Task: estimate the HSE06 result for Zn<sub>2</sub>HfO<sub>4</sub> (010) in No. 55 (film 14.4 angstroms in thickness).
Answer: theoretical band gap 4.52 eV

Q: What does LDA give for InGa<sub>2</sub>P<sub>3</sub> (100) in No. 12 (film 11.9 angstroms in thickness)?
A: The theoretical band gap is 0.35 eV.

Q: What does PET-OMat-S (machine-learned potential) give for neutral V<sub>Sn</sub> in CdSnS<sub>2</sub> in No. 123 (32-atom cell, μ<sub>i</sub> = μ<sub>i</sub>(pure element)) (remark: doubtful: it includes the strain energy of another functional's geometry)?
A: The formation energy is 0.07 eV.

Q: What does PBEsol+DMFT give for Ta<sub>2</sub>NbSi<sub>2</sub> in No. 127?
A: The largest lasting moment of a d shell in the paramagnet is 0.106 μB, the largest instantaneous moment of a d shell is 1.717 μB and the mass enhancement of the quasiparticles is 1.047.

Q: What does r²SCAN give for Ti2Ni2GeSi in R3m?
A: The theoretical widest gap near the Fermi level is 0.814 eV and the theoretical gap between filled and empty levels is 0.814 eV.

Q: What does PBEsol give for U3Fe2PtGa3 in P-6 (remark: doubtful)?
A: The formation energy is -0.31 eV/atom.

Q: What does PBEsol give for Co<sub>3</sub>Cu<sub>4</sub> (010) in No. 44 (film 8.9 angstroms in thickness)?
A: The magnetic moment is 0.70 μB/atom.

Q: What does SevenNet-l3i5 (machine-learned potential) give for P substituting for N in Sc3SnN2 in P63/mmc (1 in 12)?
A: The substitution energy is 1.18 eV.

Q: What does rev-vdW-DF2 give for a (100)-oriented slab of Ba<sub>2</sub>Cu<sub>2</sub>O<sub>3</sub> (≈13-Å-thick layer with the outermost Ba substituted by Ca, indices in the ordered crystal's lattice basis)?
A: The ionization potential is 4.33 eV.

Task: estimate the HSE06 result for La<sub>2</sub>Ni<sub>3</sub>AlGe<sub>4</sub> in No. 115.
Answer: formation energy -0.76 eV/atom

Q: What does LDA give for NbPtSi (010) in No. 62 (film 3.8 angstroms in thickness) (remark: doubtful: it includes the strain energy of another functional's geometry)?
A: The surface energy is 2.70 J/m2.

Q: What does PBEsol give for ScHf<sub>2</sub>Zr<sub>3</sub>N<sub>6</sub> in No. 12?
A: The formation energy is -1.97 eV/atom.

Q: What does r²SCAN give for SrScAgSSe<sub>2</sub> (110) in No. 63 (film 11.5 angstroms in thickness)?
A: The ionization potential is 5.08 eV.

Q: What does HSE06 give for the (100) surface of Cu2ZrS3 in C2/m (9.1 Å film)?
A: The electron affinity is 3.71 eV.

Task: estimate the PBEsol result for Ga substituting for Tl (site 1 of 2) in FrTlCl3 in Fm-3m (1 in 8).
Answer: substitution energy -1.44 eV

Task: estimate the LDA result for the (100) surface of Pu2Ni2Sn in P4/mbm (10.5 Å film) (remark: not the ground state).
Answer: work function 3.24 eV

Q: What does r²SCAN give for the (100) surface of Pt4Pd3Sb in I4/mmm (9.9 Å film)?
A: The surface energy is 1.61 J/m2.

Task: estimate the PET-MAD-S 1.6 (machine-learned potential) result for BaHfSe<sub>3</sub> in No. 63.
Answer: formation energy -1.86 eV/atom

Task: estimate the r²SCAN result for a (010)-oriented slab of Sc<sub>2</sub>Ni<sub>2</sub>Zn (≈8-Å-thick layer with the outermost Ni substituted by Pt, indices in the ordered crystal's lattice basis).
Answer: magnetic moment 0.08 μB/atom

Q: What does PBEsol give for Y<sub>2</sub>Ni<sub>2</sub>Sn (100) in No. 127 (film 10.9 angstroms in thickness)?
A: The density of states within about 0.2 eV of the Fermi level is 0.558 states/eV per atom.

Task: estimate the rev-vdW-DF2 result for Sr<sub>3</sub>ZnIn in No. 63 (remark: doubtful: it includes the strain energy of another functional's geometry).
Answer: formation energy -0.29 eV/atom

Q: What does PBEsol give for Zr<sub>Ca</sub> in BaCaMg in No. 12 (1/12 substitution)?
A: The density of states within about 0.4 eV of the Fermi level is 1.279 states/eV per atom.

Task: estimate the HSE06 result for Ca<sub>2</sub>H<sub>3</sub>Br (10-10) in No. 164 (film 10.0 angstroms in thickness).
Answer: ionization potential 3.80 eV

Q: What does r²SCAN give for Ag<sub>9</sub>Al<sub>2</sub>Sn in No. 123?
A: The density of states within about 0.4 eV of the Fermi level is 0.282 states/eV per atom.